DFT results

TPSSh gives BiSbTe₃ in No. 10 (remark: doubtful: it includes the strain energy of another functional's geometry) a Sb₂Te₃–Bi₂Te₃ mixing energy (R3̄m endmembers as reference) of 1.765 meV atom⁻¹.